First-principles data

Al5PAs3Sb (C222, orthorhombic), C2 order with 40% unlike pairs by HSE06 (remark: doubtful: a label or description may not fit the structure that was computed) => calculated energy band gap 1.62 eV
AuAlSnSe4 (I-4) by r2SCAN => bulk elastic modulus 35 GPa
Ba5Mg (P-62m, hexagonal) by LDA (remark: doubtful: it includes the strain energy of another functional's geometry) => formation energy 0.08 eV/atom
In2O (Imma, orthorhombic) by PBEsol => atomic volume 19.0 Å3/atom